Calculated properties

According to DFT-LDA, perovskite SrTiO3 with 3 Sr replaced by Ba in a supercell of 4 formula units (lowest arrangement found, (110) film clamped to the lattice of SrRuO3, space group Pmm2, pseudocubic axes a ≤ b) (remark: not checked against measurements; for one orientation of the dopants) has an a of 3.915 Å, a lattice parameter b of 3.915 Å, a cell parameter along the c axis of 3.864 Å, a unit-cell volume per formula unit (V/Z) of 59.22 Å3, an average inter-octahedral bond angle at the shared anions of 175.4 deg and a maximum angular distortion of the unit cell from 90° of 1.5 deg. At the r2SCAN meta-GGA level, H interstitial in amorphous Ga-Zn-O (Ga:Zn = 5:1) (-1 charge state, H–Ga bond lengths 1.57 Å and 2.10 Å, shortest H···O distance 2.46 Å) (remark: a learned potential made the glass; this method's wavenumbers just missed their lab check) shows a highest hydrogen mode frequency, harmonic of 1873 cm⁻¹ and a Bader charge of H of -0.44 e. At the ωB97M-V//r2SCAN+rVV10 level, the reaction Mg(HCOO)* + Cl* → Mg vacancy + MgCl(HCOO)(g) at a top Mg atom (originally bonded to 5 Cl) on MgCl2(10-14) slab (1.56 nm² supercell) (remark: not checked against measurements) shows a ΔE_des of the etch product of 3.35 eV. According to r2SCAN + Landauer transport, Mn at the (10-11)[1-210] symmetric tilt grain boundary in hcp Ru (taking the place of ruthenium atoms, 2.53 solute atoms per square nanometre) (remark: this method missed its lab check on pure metals' clean boundaries; the functionals differ widely on the added resistance; what a magnetic solute adds depends strongly on the functional; the functionals differ on the solute's moment; may not be converged) has an increase in resistance-area product over the clean boundary of 0.154 fΩ m², a RA of 0.438 fΩ m², an average probability of electron reflection of 41.6 % and an areal Landauer conductance of 0.9497 ×10¹⁵ S/m². At the r2SCAN ΔSCF on r2SCAN+rVV10 geometries level, a Hf atom (in C6H16HfN2; bonded to 2 N, and to 2 O of the surface) of the adsorbed product of the step O-Hf(NEtMe)3* + H → O-Hf(NEtMe)2* + HNEtMe (earlier: Hf(NEtMe)4 binds at O-H and loses NEtMe as HNEtMe) on α-cristobalite SiO2(101) with 4.9 single silanols per nm² (coverage 0.61 per nm²) (remark: not checked against measurements; the product may have lower forms; about the mean of a spin-split line; less sure for a transition metal in a compound) shows a chemical shift of the Hf 4f7/2 binding energy relative to hafnium bonded to 4 nitrogen atoms in gaseous tetrakis(ethylmethylamido)hafnium of 0.67 eV, an initial-state part of the Hf 4f7/2 shift (relative to Hf bonded to 4 N in gaseous Hf(NEtMe)4) of 1.17 eV and a final-state (screening) part of the Hf 4f7/2 shift (relative to Hf bonded to 4 N in gaseous Hf(NEtMe)4) of -0.50 eV. According to r2SCAN on HSE06 geometries, silicon-site magnesium paired with a silicon vacancy in 4H-SiC (4H polytype, charge +1, spin 3/2, on the quasi-cubic site of Si and the quasi-cubic site of Si, about C1 symmetry, nucleus: C with 3 Si at 1.85 to 1.87 Å and 1 Mg at 2.20 Å, 3.06 Å from the atom with the most spin) (remark: a state with opposed spins is lower; the ground state is unsure) has an integrated spin magnetization in the atom's Voronoi volume of 0.506 electrons. At the PBEsol on r2SCAN+rVV10 geometries level, perovskite SrTiO3 with 1 Ce for Ti in 8 formula units (stress-free, space group R3, pseudocubic axes a ≤ b ≤ c) (remark: not checked against measurements) shows a mean Sr Born charge Z* parallel to a of 2.54 e, an average Born effective charge of Sr along the b axis of 2.54 e, an average Born effective charge of Sr along the c axis of 2.54 e, a mean Ti Born charge Z* parallel to a of 6.16 e, an average Born effective charge of Ti along the b axis of 6.16 e and an average Born effective charge of Ti along the c axis of 6.16 e. At the r2SCAN meta-GGA level, an O atom (bonded to 2 In, 1 Ga and 1 Zn; 3.93 Å from the defect) at an O vacancy (charge 0; the missing O was bonded to 1 In and 2 Ga; nearest metals Ga at 1.6 Å, Ga at 1.8 Å, In at 2.3 Å, Zn at 2.9 Å and Zn at 3.0 Å) in non-crystalline InGaZnO4 (remark: such values missed their lab check; a learned potential made the glass) shows a ¹⁷O NMR quadrupolar coupling parameter C_Q of 4.60 MHz and an electric field gradient asymmetry parameter of 0.19. At the DFT-LDA level, a stack of α-In2Se3-type In2S3 (fourfold side down), α-In2Se3-type In2S3 (fourfold side down) and α-In2Se3-type In2S3 (fourfold side up) (bottom to top) in AbBcA BaAcB AcBbA stacking (stacking listed bottom to top, anions in uppercase) (remark: not checked against measurements; rough, as the gap is nearly or fully closed) shows an interlayer gap d between layers 1 and 2 from the bottom, measured between facing atomic planes of 2.803 Å and an interlayer gap d between layers 2 and 3 from the bottom, measured between facing atomic planes of 2.665 Å. According to rev-vdW-DF2, SiHOC(CH3)(CHC(CH3)(O)) adsorbed on Ni(111) has an internal Si-H bond length of the adsorbate of 1.50 Å. According to optB88-vdW//r2SCAN+rVV10, an inhibitor layer of butanethiol (bound by BuSH → C4H9S* + ½ H2) on Pt (111), bare (surface cell area 1.67 nm²) (remark: r2SCAN+rVV10 missed its lab check on layers' densities and losses) has a saturated surface coverage, with filling stopped when sites run out or the energy gain per further molecule is more than 1.7 eV below that of the first of 6.0 molecules per nm². At the rev-vdW-DF2//r2SCAN+rVV10 level, the reaction HfCpCl3 → Hf(C5H5)Cl2* + Cl* (HfCpCl3 = trichloro(cyclopentadienyl)hafnium) at a full inhibitor layer of aniline (bound by aniline → C6H6N* + ½ H2; 5.4 per nm²), less one molecule per cell, on Cu (111), bare (surface cell area 1.48 nm²) (remark: not checked against measurements) shows a transition-state energy relative to the separated reactants of 1.68 eV, a ΔE‡ (from the adsorbed state) of 2.20 eV, a shift of the transition-state energy by the inhibitor, inhibited less uninhibited surface, each at its best site of 2.25 eV and an E(adsorbed products) − E(separated reactants) of 0.28 eV. According to scalar-relativistic PBE0, a pair of neutral Mn and Pd atoms in vacuum (lowest-lying state found, classical elastic scattering, repulsive part of the interaction, vs. relative kinetic energy) (remark: not checked against measurements) has a MTCS at 100 eV of 3.86 Å², a MTCS at 300 eV of 2.44 Å², a MTCS at 1000 eV of 1.37 Å² and a MTCS at 3000 eV of 0.735 Å². At the PBEsol ΔSCF on r2SCAN+rVV10 geometries level, a surface Mo atom (bonded to H, O and 10 Mo; 1.1 Å below the adsorbate-free surface's top heavy atom; one of 2 alike) beside intact adsorbed trisilylamine on (110) surface of molybdenum with a 2×1 superstructure of oxygen in threefold hollows at half-monolayer coverage (coverage 0.89 × 10¹⁴ cm⁻²) (remark: its lab check passed, but had no case like this; at best metastable, as a reacted form is lower) shows a Mo 3d5/2 binding energy (referenced to the Fermi level, calibrated to one measured line) of 227.99 eV and a binding energy offset of the molybdenum 3d5/2 photoemission peak from the substrate's own peak of 0.09 eV. At the ωB97M-V/SMD//B3LYP-D4 level, the aqueous cleavage of the Ge-Si bond of Ge(SiH3)(OH)2-SiH3 (a cluster model of SiGe) by F⁻ (no further explicit waters, etchant at 1 mol/L, associative path) (remark: this method missed its lab check; with so few waters the separated reactants lie too high, so the etchant seems too reactive) shows a ΔE_elec of the reactant complex vs. separated reactants of -47.4 kJ mol⁻¹, an electronic energy of the first saddle point (Ge–F bond formation) measured from the separated reactants of -41.8 kJ mol⁻¹, an electronic energy of INT1 (adduct) relative to the isolated reactants of -62.2 kJ mol⁻¹, an electronic energy of the second transition state (Ge–Si bond breaking) with respect to the isolated reactants of 19.0 kJ mol⁻¹, a ΔE_elec of INT2 (bond broken, new group on the center) vs. separated reactants of 17.4 kJ mol⁻¹ and a relative electronic energy of TS3 (H transfer, separated reactants set to zero) of 40.3 kJ mol⁻¹. According to DFT (PBEsol), the band of the Si-H stretch of SiH bonded to two Si and Sn (one mode per cell) at the reacting site after the step SiH4(g) → SiH3* + H* (at the two atoms of one dimer (bare Si and bare Sn)) on clean Si(001)-2×1 (2.4 nm² cell) (remark: not checked against measurements; the product may have lower forms) has an infrared intensity I⊥ (per cell, field perpendicular to the surface plane) of 6.7 km/mol. According to PBE0-D3(BJ), the gas-phase reaction Ru(EtCp)Et(CO)2 + H2 → Ru(EtCp)H(CO)2 + C2H6 (remark: not checked against measurements) has an enthalpy of reaction at 298 K of -85.3 kJ mol⁻¹ and a reaction entropy at 298 K and 1 bar of 41 J/(mol K). At the ωB97X-D3(BJ) level, gaseous SiI3 (name: triiodosilyl radical) shows a zero-point vibrational energy of 0.087 eV. At the ωB97M-V//ωB97X-D3(BJ) level, the electron-induced cleavage of a free SiF2(SH) molecule into neutral SiF2, the SH⁺ fragment ion and 2 outgoing electrons (remark: not checked against measurements) shows a thermochemical threshold Eth(0 K) of 11.99 eV. At the LC-ωPBE-D3(BJ)/SMD//B3LYP-D4 level, the splitting of the silicon model compound Si(OH)3-SiH3 at the Si-Si bond by the OH⁻ anion in water (with 3 extra explicit water molecules and 1 M etchant, via an associative route) (remark: this method missed its lab check) shows a largest free energy barrier at 25 °C measured from the reactants or any preceding minimum of 49.2 kJ mol⁻¹ and a common logarithm of the transition-state theory (TST) rate per bond per second in 1 molar etchant at 25 °C of 4.2. According to r2SCAN meta-GGA, the antiphase boundary on (1 1 0) with displacement vector 1/2[1 -1 0] in L12 Al3Lu (remark: not checked against measurements) has an antiphase boundary energy γ_APB of 0.688 J m⁻². At the B3LYP-D4/C-PCM level, Si–H bond cleavage by water, assisted by aqueous NH3, in Si(SiH3)3-H (a cluster model of Si) (with 3 extra explicit water molecules and 1 M etchant, via an associative route) (remark: this method missed its lab check) shows a Gibbs free energy rise ΔG (25 °C, between the two barrier-defining points of ωB97M-V) of 114.7 kJ mol⁻¹. At the a collision-limit estimate on PBE0-D3(BJ) level, the gas-phase reaction WH5 → WH4 + H (remark: not checked against measurements) shows an upper bound on log10(k∞/s⁻¹) at 200 °C of -9.2, an upper bound on log10(k∞/s⁻¹) at 300 °C of -4.8 and an upper bound on log10(k∞/s⁻¹) at 400 °C of -1.8. At the RPBE level, W substituting for Al at the Σ3 (111)[1-10] symmetric tilt grain boundary in RuAl with the CsCl structure (solute coverage of one atom per 0.62 nm²) (remark: not checked against measurements) shows a min E_seg vs. substitutional solute in bulk RuAl (E_seg < 0: segregation favored) of 0.60 eV. At the RPBE//rev-vdW-DF2 level, the reaction CH3* + O* → CH2* + OH* on Ir(211) shows an activation energy relative to the separately adsorbed reactants of 1.50 eV. At the DD-PBE0 on HSE06 geometries level, oxygen-site fluorine paired with a nitrogen vacancy in sinoite (Si2N2O) (charge +1, spin 1/2, about C1 symmetry, nucleus: F with 1 Si at 1.66 Å, part of the defect, 3.23 Å from the atom with the most spin) (remark: this charge is never the stable one) shows an a_iso(¹⁹F) of 120 MHz, an anisotropic ¹⁹F hyperfine constant b (A∥ = a + 2b) of 16.6 MHz and an integrated spin magnetization in the atom's Voronoi volume of 0.018 electrons. At the B3LYP-D4/C-PCM level, the second transition structure in the reaction where HF cleaves the Si–N bond of Si(OH)3–NHSi(OH)3 (a molecular model of silicon nitride) in water (3 further explicit waters, etchant at 1 mol/L, associative path; at this point: Si-N breaks) shows an interatomic distance r(Si-N) for the bond to the departing group of 2.414 Å and an imag. freq. (abs. value) of 141 cm⁻¹. According to harmonic transition-state theory on r2SCAN+rVV10//rev-vdW-DF2, AlH(CH3)2(ads) + TiCl4(ads) → AlH(CH3)2Cl(ads) + TiCl3(ads) on Al-terminated γ-TiAl(110) (remark: the same calculation in rev-vdW-DF2 missed its lab check on barriers; the slab's lower magnetic state isn't used) has a log10 k_fwd (s⁻¹ per site, unit coverages) at 200 °C of 1.8, a log10 k_fwd (s⁻¹ per site, unit coverages) at 300 °C of 4.0 and a log10 k_fwd (s⁻¹ per site, unit coverages) at 400 °C of 5.5. According to PBEsol ΔSCF on r2SCAN+rVV10 geometries, an N atom (bonded to N and C, and to Hf of the surface) of intact adsorbed benzotriazole on amorphous HfO2 with 6.7 OH groups/nm² (coverage 0.84 × 10¹⁴ cm⁻²) (remark: not checked against measurements; one small patch, and a learned potential made the glass) has a core-level N 1s binding-energy shift (relative to N bonded to N and C in gaseous benzotriazole) of -0.58 eV. According to r2SCAN meta-GGA, a Ga atom (bonded to 4 O; 2.31 Å from the defect) at an O vacancy holding two H (charge +2; as one H on metal and a hydroxyl; the missing O was bonded to 3 Ga; nearest metals Ga at 2.0 Å, Ga at 2.2 Å, Ga at 2.6 Å, Ga at 3.2 Å and Ga at 3.4 Å) in amorphous indium gallium oxide with an atomic In:Ga ratio of 1:5 (remark: not checked against measurements; a learned potential made the glass; without the cell's charged background, about 0.2 eV higher per unit of positive charge; with the core hole its sign may differ) has an initial-state chemical shift of the Ga 1s binding energy from its mean in the defect-free film of 0.14 eV and a defect-induced initial-state shift in the Ga 1s binding energy of the same atom of 0.03 eV. At the optB88-vdW//rev-vdW-DF2 level, the reaction Rh(EtCp)(cod)* + H* → Rh(cod)* + EtCpH* on Rh(111) (EtCpH: 1-ethylcyclopentadiene, cod: 1,5-cyclooctadiene) (remark: this method puts whole depositions too far uphill) shows a reaction energy with each species adsorbed separately of -1.55 eV. At the HSE06 hybrid DFT level, oxygen-site nitrogen paired with an oxygen vacancy in rutile SnO2 (charge +2, spin 1/2, about C2v symmetry, nucleus: Sn with 5 O at 2.03 to 2.06 Å and 1 N at 2.25 Å, 2.25 Å from the atom with the most spin) shows an integrated spin magnetization in the atom's Voronoi volume of -0.005 electrons, an atomic s spin population ρs (PAW sphere) of -0.004 electrons, a PAW-sphere p spin population of the atom of -0.006 electrons, a d-orbital spin population in the atom's PAW sphere of -0.001 electrons and a f-projected spin magnetization within the atom's PAW sphere of 0.001 electrons.